the aqueous equilibrium [Al(H2O)6]³⁺ + H2P2O7²⁻ ⇌ [Al(H2P2O7)(H2O)5]⁺ + H2O, ligand, in any protonation state: pyrophosphate
functional: DLPNO-CCSD(T)/CBS//B3LYP-D4 plus ωB97M-V/SMD solvation with no outer waters
remark: the same calculation in ωB97M-V/SMD missed its lab check; the method's mean absolute error on like measurements is 9.5 log units
log10 of the binding constant at 25 °C: 17.4

the aqueous equilibrium [Ir(H2O)6]³⁺ + NO3⁻ ⇌ [Ir(NO3)(H2O)5]²⁺ + H2O, ligand, in any protonation state: nitrate
functional: r2SCAN-D4/SMD//B3LYP-D4 with 12 explicit outer waters
remark: the same calculation in ωB97M-V/SMD missed its lab check; the method's mean absolute error on like measurements is 1.9 log units
log10 of the binding constant at 25 °C: 1.2

the aqueous equilibrium [Ni(H2O)6]²⁺ + Cl⁻ ⇌ [NiCl(H2O)5]⁺ + H2O
functional: ωB97M-V/C-PCM//B3LYP-D4 with no outer waters
remark: the same calculation in ωB97M-V/SMD missed its lab check
log10 of the binding constant at 25 °C: 8.3

complexation equilibrium [AuBr(H₂O)₃]²⁺ + Br⁻ ⇌ [AuBr₂(H₂O)₂]⁺ + H₂O in water
functional: LC-ωPBE-D3(BJ)/SMD//B3LYP-D4 with no outer waters
remark: the same calculation in ωB97M-V/SMD missed its lab check; the method's mean absolute error on like measurements is 8.8 log units
log10 of the binding constant at 25 °C: 26.2

the aqueous equilibrium [CoF4(H2O)2]⁻ + F⁻ ⇌ [CoF5(H2O)]²⁻ + H2O
functional: r2SCAN-D4/SMD//B3LYP-D4 with no outer waters
remark: the same calculation in ωB97M-V/SMD missed its lab check; the method's mean absolute error on like measurements is 8.8 log units; a species may have a lower form
log10 of the binding constant at 25 °C: 8.7

the aqueous equilibrium [In(H2O)6]³⁺ + F⁻ ⇌ [InF(H2O)5]²⁺ + H2O
functional: DLPNO-CCSD(T)/CBS//B3LYP-D4 plus ωB97M-V/SMD solvation with no outer waters
remark: the same calculation in ωB97M-V/SMD missed its lab check; the method's mean absolute error on like measurements is 9.5 log units
log10 of the binding constant at 25 °C: 23.0

conversion of aqueous [Zn(H₂O)₆]²⁺ to [Zn(C₄H₄NO₂)(H₂O)₅]⁺ by uptake of C₄H₄NO₂⁻ and loss of H₂O, ligand, in any protonation state: succinimidate
functional: r2SCAN-D4/SMD//B3LYP-D4 with no outer waters
remark: the same calculation in ωB97M-V/SMD missed its lab check; the method's mean absolute error on like measurements is 8.8 log units
log10 of the binding constant at 25 °C: 10.4

complex formation in water (SO₄²⁻ + [Au(H₂O)₄]³⁺ ⇌ [Au(HSO₄)(OH)(H₂O)₂]⁺ + H₂O), ligand, in any protonation state: sulfate
functional: ωB97M-V/SMD//B3LYP-D4 with no outer waters
remark: this method missed its lab check; the method's mean absolute error on like measurements is 8.1 log units
log10 of the binding constant at 25 °C: 28.9
standard Gibbs energy of reaction at 25 °C: -165.2 kJ/mol

reaction [Cu(NH₃)₄(H₂O)]²⁺ + NH₃ ⇌ [Cu(NH₃)₅]²⁺ + H₂O in aqueous solution
functional: PBE0-D3(BJ)/SMD//B3LYP-D4 with 12 explicit outer waters
remark: the same calculation in ωB97M-V/SMD missed its lab check; the method's mean absolute error on like measurements is 2.2 log units
log10 of the binding constant at 25 °C: 1.7

reaction [Co(H₂O)₆]³⁺ + H₃SiO₄⁻ ⇌ [Co(H₃SiO₄)(H₂O)₅]²⁺ + H₂O in aqueous solution, ligand, in any protonation state: silicate
functional: ωB97M-V/SMD//B3LYP-D4 with 12 explicit outer waters
remark: this method missed its lab check; the method's mean absolute error on like measurements is 1.8 log units
log10 of the binding constant at 25 °C: 6.4
standard Gibbs energy of reaction at 25 °C: -36.6 kJ/mol

reaction of [SnF₃(H₂O)₃]⁺ with F⁻ in water to give dissolved [SnF₄(H₂O)₂] and H₂O
functional: LC-ωPBE-D3(BJ)/SMD//B3LYP-D4 with no outer waters
remark: the same calculation in ωB97M-V/SMD missed its lab check; the method's mean absolute error on like measurements is 8.8 log units
log10 of the binding constant at 25 °C: 23.8

solution equilibrium [Ga(H₂O)₆]^3+ + C₂H₇NO <=> [Ga(C₂H₇NO)(H₂O)₄]^3+ + 2 H₂O with water as the solvent, ligand, in any protonation state: ethanolamine
functional: DLPNO-CCSD(T)/CBS//B3LYP-D4 plus ωB97M-V/SMD solvation with no outer waters
remark: the same calculation in ωB97M-V/SMD missed its lab check; the method's mean absolute error on like measurements is 9.5 log units
log10 of the binding constant at 25 °C: 11.1

complex formation in water (SO₄²⁻ + [Co(H₂O)₆]³⁺ ⇌ [Co(SO₄)(H₂O)₅]⁺ + H₂O), ligand, in any protonation state: sulfate
functional: ωB97M-V/SMD//B3LYP-D4 with 12 explicit outer waters plus a DLPNO-CCSD(T) correction found without them
remark: the same calculation in ωB97M-V/SMD missed its lab check; the method's mean absolute error on like measurements is 2.3 log units
log10 of the binding constant at 25 °C: 10.4

the aqueous equilibrium [Ni(H2O)6]²⁺ + C9H6NO⁻ ⇌ [Ni(C9H6NO)(H2O)4]⁺ + 2 H2O, ligand, in any protonation state: 8-hydroxyquinolinate
functional: ωB97M-V/C-PCM//B3LYP-D4 with no outer waters
remark: the same calculation in ωB97M-V/SMD missed its lab check
log10 of the binding constant at 25 °C: 23.7

reaction [Ni(C₂H₃N₃)(H₂O)₅]²⁺ + C₂H₃N₃ ⇌ [Ni(C₂H₃N₃)₂(H₂O)₄]²⁺ + H₂O in aqueous solution, ligand, in any protonation state: 1,2,4-triazole
functional: ωB97M-V/C-PCM//B3LYP-D4 with no outer waters
remark: the same calculation in ωB97M-V/SMD missed its lab check
log10 of the binding constant at 25 °C: 3.7

[In(NH₂OH)(H₂O)₅]³⁺ + NH₂OH ⇌ [In(NH₂OH)₂(H₂O)₄]³⁺ + H₂O in water, ligand, in any protonation state: hydroxylamine
functional: r2SCAN-D4/SMD//B3LYP-D4 with 12 explicit outer waters
remark: the same calculation in ωB97M-V/SMD missed its lab check; the method's mean absolute error on like measurements is 1.9 log units
log10 of the binding constant at 25 °C: 1.2

aqueous equilibrium [LaF5]²⁻ + F⁻ ⇌ [LaF6]³⁻
functional: LC-ωPBE-D3(BJ)/SMD//B3LYP-D4 with no outer waters
remark: the same calculation in ωB97M-V/SMD missed its lab check; the method's mean absolute error on like measurements is 8.8 log units
log10 of the binding constant at 25 °C: 3.9

[GeF₅(H₂O)]⁻ + F⁻ = [GeF₆]²⁻ + H₂O (aqueous)
functional: ωB97M-V/SMD//B3LYP-D4 with 12 explicit outer waters plus a DLPNO-CCSD(T) correction found without them
remark: the same calculation in ωB97M-V/SMD missed its lab check; the method's mean absolute error on like measurements is 2.3 log units
log10 of the binding constant at 25 °C: 3.7

the aqueous equilibrium [Cu(H2O)4]⁺ + C3H4N2 ⇌ [Cu(C3H4N2)(H2O)2]⁺ + 2 H2O, ligand, in any protonation state: imidazole
functional: PBE0-D3(BJ)/SMD//B3LYP-D4 with no outer waters
remark: the same calculation in ωB97M-V/SMD missed its lab check; the method's mean absolute error on like measurements is 8.8 log units
log10 of the binding constant at 25 °C: 8.3

the aqueous equilibrium [Cr(NH3)2(H2O)4]³⁺ + NH3 ⇌ [Cr(NH3)3(H2O)3]³⁺ + H2O
functional: r2SCAN-D4/SMD//B3LYP-D4 with 12 explicit outer waters
remark: the same calculation in ωB97M-V/SMD missed its lab check; the method's mean absolute error on like measurements is 1.9 log units
log10 of the binding constant at 25 °C: 1.5

[Co(H₂O)₆]³⁺ + C₂H₃N₃ ⇌ [Co(C₂H₃N₃)(H₂O)₅]³⁺ + H₂O in water, ligand, in any protonation state: 1,2,4-triazole
functional: r2SCAN-D4/SMD//B3LYP-D4 with 12 explicit outer waters
remark: the same calculation in ωB97M-V/SMD missed its lab check; the method's mean absolute error on like measurements is 1.9 log units
log10 of the binding constant at 25 °C: 6.7

association of [Sn(NH₃)₂(H₂O)₂]²⁺ and NH₃ yielding [Sn(NH₃)₃(H₂O)₂]²⁺ in aqueous medium
functional: ωB97M-V/SMD//B3LYP-D4 with no outer waters
remark: this method missed its lab check; the method's mean absolute error on like measurements is 8.1 log units
log10 of the binding constant at 25 °C: 3.3
standard Gibbs energy of reaction at 25 °C: -18.9 kJ/mol

the aqueous equilibrium [Al(H2O)6]³⁺ + NCS⁻ ⇌ [Al(NCS)(H2O)5]²⁺ + H2O, ligand, in any protonation state: thiocyanate
functional: PBE0-D3(BJ)/SMD//B3LYP-D4 with no outer waters
remark: the same calculation in ωB97M-V/SMD missed its lab check; the method's mean absolute error on like measurements is 8.8 log units
log10 of the binding constant at 25 °C: 8.8

inner-sphere complex formation in water ([Fe(H₂O)₆]³⁺ + Br⁻ ⇌ [FeBr(H₂O)₅]²⁺ + H₂O)
functional: LC-ωPBE-D3(BJ)/SMD//B3LYP-D4 with no outer waters
remark: the same calculation in ωB97M-V/SMD missed its lab check; the method's mean absolute error on like measurements is 8.8 log units
log10 of the binding constant at 25 °C: 12.0